Computed values

| Crystal | Space group | Method | Absorption of a small sphere in water (400 to 700 nm) [μm²/μm³] | Absorption of a small sphere in water (700 to 1350 nm) [μm²/μm³] |
|---|---|---|---|---|
| monoclinic Ba₂Pt₅Si₄ (barium platinum silicide) | No. 12 | DFT-r2SCAN | 18 | 8.0 |
| rhombohedral Zr₅P₂Te₄ | No. 166 | r2SCAN+rVV10 | 16 | 5.4 |
| TiNiZn2 | I4/mmm | DFT-r2SCAN | 14 | 5.6 |
| orthorhombic Y₂RhAuGa₄ intermetallic | No. 38 | DFT-r2SCAN | 15 | 5.6 |
| triclinic Pd₂Pt₅B₂ (palladium platinum boride) | No. 2 | DFT-r2SCAN | 20 | 3.9 |
| orthorhombic HfVCo intermetallic | No. 74 | DFT-r2SCAN | 11 | 3.3 |
| hexagonal Ti₄GaSnN₂ (titanium gallium tin nitride) | No. 187 | DFT-r2SCAN | 15 | 5.8 |
| tetragonal La₂RhPd₃Al₄ intermetallic | No. 115 | DFT-r2SCAN | 26 | 5.5 |